Relaxed structures from a DFT study of a recoiling O atom in InGaZnO4; layered, Ga/Zn-ordered structure, axes b < a < c, bonded to 2 Ga and 2 Zn, 182-atom cell at 0 K, 42° from pointing at a bonded neighbour, on a line that passes 0.3 Å from the O atom 2.6 Å ahead

They can include metastable forms, forms that only their symmetry keeps from distorting, and reference structures, such as a clean host or a free molecule. Many lattices were held, and may come from another functional. Learned potentials proposed many of the starting structures, and made any amorphous part.

A supercell after a recoil (26 Ga, 26 In, 104 O and 26 Zn atoms), relaxed in r2SCAN:
182
Lattice="-9.5233 -3.3002 -8.601 7.7656 -6.6004 -8.5974 3.7603 -9.9006 8.5998" pbc="T T T"
Zn -0.773 -9.906 -15.963
O -3.648 -8.248 -14.064
O -0.791 -9.923 -13.972
In -2.697 -9.902 -12.96
In 0.184 -8.26 -12.989
In 0.166 -11.564 -12.934
O 1.181 -9.895 -11.965
O 1.145 -13.219 -11.945
O -1.723 -8.264 -11.857
O -4.602 -6.602 -11.942
O -1.755 -11.553 -11.829
O 3.717 -7.727 -11.391
Zn 1.081 -16.506 -9.952
Zn 1.1 -13.151 -9.96
Zn 1.003 -9.682 -9.971
Zn -4.619 -6.65 -9.96
Ga -1.744 -11.531 -9.889
Ga 3.945 -11.497 -9.928
Ga -1.573 -8.271 -9.902
Zn 0.977 -6.769 -9.931
Ga -7.545 -4.961 -9.896
O 3.074 -13.174 -9.668
O -2.64 -9.874 -9.679
O -2.639 -6.67 -9.691
O 0.094 -14.825 -9.579
O 0.117 -11.465 -9.591
O 3.009 -9.863 -9.604
O -5.679 -8.274 -9.563
Ga 3.894 -8.172 -9.564
O -5.675 -4.992 -9.589
O 5.79 -8.238 -9.486
O 2.927 -6.482 -9.445
O -1.633 -8.277 -7.759
O -7.529 -4.956 -7.76
O -1.757 -5.001 -7.752
O -1.751 -14.83 -7.725
O 3.988 -14.844 -7.739
O -1.737 -11.547 -7.718
O 3.99 -11.53 -7.685
O 0.971 -9.819 -7.657
O 1.012 -16.493 -7.642
O 1.007 -13.172 -7.624
O -4.72 -9.91 -7.6
O 6.767 -9.896 -7.591
O 3.973 -8.211 -7.597
O 0.923 -6.688 -7.644
O -4.721 -6.633 -7.632
O 6.778 -6.581 -7.599
Ga -5.674 -4.997 -7.475
Zn 2.983 -16.508 -7.353
Ga 0.103 -14.839 -7.431
Zn 2.986 -13.18 -7.355
Ga 0.109 -11.519 -7.42
Ga 5.841 -11.533 -7.419
Zn -2.744 -9.897 -7.351
Ga -5.664 -8.27 -7.425
Ga 5.872 -8.236 -7.395
Zn -2.745 -6.655 -7.356
Ga 0.08 -4.981 -7.421
Zn -2.759 -13.185 -7.345
Zn 2.955 -9.913 -7.312
Zn 2.923 -6.492 -7.291
Ga 0.098 -8.264 -7.129
O 0.103 -14.853 -5.485
O 5.826 -14.81 -5.507
O 5.857 -11.551 -5.469
O 0.115 -11.517 -5.472
O -5.678 -8.28 -5.48
O 5.862 -8.249 -5.461
O -5.7 -5.028 -5.529
O 0.127 -5.004 -5.481
O -2.759 -3.42 -5.488
O 2.956 -16.494 -5.373
O -2.803 -13.203 -5.357
O 2.941 -13.198 -5.359
O -2.8 -9.893 -5.352
O 8.713 -9.914 -5.353
O -2.795 -6.672 -5.363
O 2.916 -9.901 -5.328
O 0.101 -8.266 -5.294
O 2.917 -6.597 -5.325
In -4.729 -3.406 -4.532
In 6.744 -16.431 -4.43
In 1.042 -13.205 -4.369
In -1.832 -11.557 -4.363
In 3.93 -11.553 -4.356
In -4.728 -9.926 -4.366
In 3.93 -8.25 -4.351
In -4.719 -6.646 -4.365
In -1.829 -4.985 -4.367
In 3.951 -4.954 -4.352
In 1.079 -3.33 -4.353
In 1.06 -16.508 -4.349
In -1.822 -14.856 -4.348
In 3.902 -14.845 -4.337
In 6.802 -13.182 -4.337
In 6.813 -9.901 -4.347
In -7.603 -8.268 -4.348
In 1.059 -9.927 -4.228
In -1.863 -8.271 -4.24
In 1.058 -6.588 -4.228
O -0.808 -3.335 -3.391
O 4.865 -16.501 -3.337
O -0.848 -13.201 -3.347
O 4.894 -13.201 -3.341
O -6.629 -9.929 -3.343
O -0.874 -9.94 -3.295
O 4.903 -9.905 -3.344
O -0.873 -6.596 -3.296
O 4.92 -6.608 -3.345
O -3.788 -5.013 -3.267
O -3.386 -2.282 -3.328
O 1.979 -14.85 -3.219
O 7.717 -14.828 -3.218
O -3.767 -11.56 -3.235
O 2.007 -11.586 -3.197
O 7.762 -11.548 -3.219
O -3.797 -8.282 -3.203
O 2.022 -8.259 -3.176
O 2.032 -4.944 -3.194
Zn -0.907 -13.237 -1.364
Zn 4.86 -13.246 -1.359
Zn 4.875 -9.891 -1.36
Zn 4.906 -6.601 -1.36
Zn -0.963 -3.263 -1.408
Ga 2 -14.897 -1.277
Ga 7.699 -14.839 -1.269
Ga -3.798 -11.564 -1.301
Ga 1.997 -11.571 -1.264
Ga 7.759 -11.538 -1.275
Zn -0.912 -9.93 -1.322
Ga -3.796 -8.246 -1.259
Zn -0.924 -6.574 -1.315
Ga 1.981 -4.941 -1.251
Ga 1.999 -8.25 -1.242
O -4.722 -13.209 -1.102
O 1.075 -13.226 -1.052
O 6.829 -13.173 -1.064
O -4.702 -9.913 -1.075
O 1.078 -9.916 -1.077
O 6.855 -9.879 -1.087
O 1.068 -6.601 -1.079
O 1.035 -3.3 -1.085
O 3.856 -14.909 -0.993
O 9.563 -14.863 -0.989
O -1.936 -11.585 -0.972
O 3.858 -11.564 -0.973
O -1.929 -8.257 -0.986
O 3.861 -8.242 -0.956
O -1.968 -4.912 -0.983
O 7.78 -14.793 0.948
O -3.77 -11.557 0.879
O 2.014 -11.55 0.895
O 2.005 -8.255 0.881
O -0.997 -6.582 0.948
O 1.998 -4.948 0.882
O -1.014 -13.227 0.985
O 4.771 -13.24 0.96
O -1.001 -9.898 0.972
O 4.795 -9.903 0.963
Ga -1.916 -11.565 1.138
Ga 3.885 -11.562 1.124
Ga -1.921 -8.233 1.147
Ga 9.622 -14.838 1.191
Zn 0.982 -13.234 1.164
Ga 3.873 -8.255 1.183
Zn 6.744 -13.159 1.263
Zn 0.98 -9.902 1.25
Zn 0.979 -6.6 1.272
Zn 0.969 -3.286 1.254
O -1.874 -11.551 3.104
O 3.932 -11.569 3.071
O 3.843 -8.277 3.124
O 0.939 -6.628 3.25
O 6.724 -13.202 3.25
O 0.911 -9.939 3.252
In 2.023 -11.613 4.053
In 4.817 -9.912 4.252
In 1.902 -8.284 4.28
O 2.893 -9.962 5.217
O 5.769 -11.555 5.37
Zn 2.804 -9.915 7.205
